First-principles data

With PET-OMat-S (machine-learned potential), we obtain for Ga2BP3 (P3m1) (-0.75% biaxial strain in the (0001) plane) a volume of 17 Å³ per atom. With SevenNet-l3i5 (machine-learned potential), we obtain for ScInSe2 (R3m) a volume of 26 Å³ per atom. Calculations on orthorhombic Ga3AlP2N2 (Cmm2) with DFT (r2SCAN) yield an elastic Debye temperature of 541.7 K. With SevenNet-0 (machine-learned potential), we obtain for trigonal PdCu2 (P-3m1) a lowest optical phonon at the zone centre (negative if imaginary) of 71.81 cm⁻¹.